r2SCAN+rVV10 predicts that a (0001) slab of tungsten sulfoselenide (space group No. 164) (Se termination above W, Se and S) has a cleavage energy per unit area of 25.7 meV Å⁻² and a directionally averaged tensile surface stress of 0.0 N/m. r2SCAN+rVV10 predicts that a (001) slab of vanadium monotelluride (space group No. 129) (Te termination above 2 V) has a cleavage energy per unit area of 22.2 meV Å⁻² and a directionally averaged tensile surface stress of 0.0 N/m. r2SCAN+rVV10 gives the (0001) surface of TaS2 (space group R-3m) (ending in S over Ta) a cleavage energy per unit area of 23.5 meV Å⁻² and a directionally averaged tensile surface stress of -0.1 N/m. r2SCAN+rVV10 predicts that the (0001) surface of Sn3Te4 (space group R-3m) (ending in Te over Sn) has a cleavage energy per unit area of 21.6 meV Å⁻² and a directionally averaged tensile surface stress of 0.1 N/m. r2SCAN+rVV10 gives the (0001) surface of MgAl2Se4 (space group R-3m) (ending in Se over Al) a cleavage energy per unit area of 14.9 meV Å⁻² and a directionally averaged tensile surface stress of 0.1 N/m. r2SCAN+rVV10 gives a (0001) slab of 2H-tungsten disulfide (S termination above W) a cleavage energy per unit area of 22.4 meV Å⁻² and a directionally averaged tensile surface stress of 0.1 N/m. r2SCAN+rVV10 gives a (001) slab of MgPSe$_2$S (space group No. 12) (2 Se termination above S) a cleavage energy per unit area of 16.0 meV Å⁻² and a directionally averaged tensile surface stress of 0.0 N/m. r2SCAN+rVV10 predicts that a (010) slab of zirconium pentatelluride (space group No. 63) (2 Te termination above Te) has a cleavage energy per unit area of 17.3 meV Å⁻² and a directionally averaged tensile surface stress of -0.1 N/m. r2SCAN+rVV10 gives a (010) slab of tin(II) methylphosphonate (space group No. 14) (H termination above H and C) a cleavage energy per unit area of 13.3 meV Å⁻² and a directionally averaged tensile surface stress of 0.0 N/m. r2SCAN+rVV10 predicts that the (0001) surface of 1T-SnSe2 (space group P-3m1) (ending in Se over Sn) has a cleavage energy per unit area of 17.8 meV Å⁻² and a directionally averaged tensile surface stress of 0.1 N/m. r2SCAN+rVV10 gives a (010) slab of yttrium tritelluride (space group No. 63) (2 Te termination above Y) a cleavage energy per unit area of 23.3 meV Å⁻² and a directionally averaged tensile surface stress of 0.0 N/m. r2SCAN+rVV10 predicts that the (001) surface of Ni5AsTe2 (space group I4/mmm) (ending in Te over 2 Ni) has a cleavage energy per unit area of 31.8 meV Å⁻² and a directionally averaged tensile surface stress of 0.3 N/m. r2SCAN+rVV10 gives the (0001) surface of Bi2S3 (space group R-3m) (ending in S over Bi) a cleavage energy per unit area of 17.9 meV Å⁻² and a directionally averaged tensile surface stress of 0.1 N/m. r2SCAN+rVV10 gives the (0001) surface of 2H-TaSe2 (space group P63/mmc) (ending in Se over Ta) a cleavage energy per unit area of 23.0 meV Å⁻² and a directionally averaged tensile surface stress of 0.0 N/m. r2SCAN+rVV10 gives a (0001) slab of GeAs$_2$Se$_4$ (space group No. 166) (Se termination above As) a cleavage energy per unit area of 21.0 meV Å⁻² and a directionally averaged tensile surface stress of 0.1 N/m. r2SCAN+rVV10 gives a (0001) slab of Y$_4$N$_3$ (space group No. 166) (Y termination above N) a cleavage energy per unit area of 177.5 meV Å⁻² and a directionally averaged tensile surface stress of 0.9 N/m. r2SCAN+rVV10 gives the (001) surface of C6H8CdN10O4 (space group C2/c) (ending in H over H, C, half a plane of N, O, CNH, C, 2 N and H) a cleavage energy per unit area of 27.4 meV Å⁻², a bulk CBM minus lowest unoccupied surface-state energy of 0.19 eV and a directionally averaged tensile surface stress of 0.1 N/m. r2SCAN+rVV10 gives the (201) surface of PtNb8S20 (space group C2/m) (ending in half a plane of S over 2 S and S) a cleavage energy per unit area of 23.2 meV Å⁻² and a directionally averaged tensile surface stress of 0.0 N/m. r2SCAN+rVV10 predicts that a (100) slab of BaBi$_2$O$_4$ (space group No. 12) (Bi termination above O) has a cleavage energy per unit area of 23.0 meV Å⁻² and a directionally averaged tensile surface stress of 0.1 N/m. r2SCAN+rVV10 predicts that a (001) slab of Pb$_6$O$_4$(BO$_3$)(NO$_3$) (space group No. 59) (2 O termination above N) has a cleavage energy per unit area of 28.7 meV Å⁻² and a directionally averaged tensile surface stress of -0.1 N/m. r2SCAN+rVV10 gives a (0001) slab of SnSb$_2$Te$_4$ (space group No. 166) (Te termination above Sb) a cleavage energy per unit area of 20.2 meV Å⁻² and a directionally averaged tensile surface stress of 0.2 N/m. r2SCAN+rVV10 gives a (0001) slab of silicon phosphide (space group No. 166) (P termination above Si) a cleavage energy per unit area of 18.6 meV Å⁻² and a directionally averaged tensile surface stress of 0.1 N/m. r2SCAN+rVV10 predicts that a (001) slab of ordered Zr$_{0.5}$Ti$_{0.5}$Te$_2$ (space group No. 10) (2 Te termination above ZrTi) has a cleavage energy per unit area of 23.2 meV Å⁻² and a directionally averaged tensile surface stress of 0.1 N/m. r2SCAN+rVV10 predicts that a (001) slab of niobium trisulfide-I (space group No. 2) (2 S termination above 2 S and Nb) has a cleavage energy per unit area of 21.4 meV Å⁻² and a directionally averaged tensile surface stress of 0.0 N/m.